First-principles data

formula  space group  functional  N(EF) [per eV per atom]
BaCaPtSi3  Fmmm  r2SCAN meta-GGA  0.38
Hf4ZrMo  C2/m  r2SCAN meta-GGA  1.09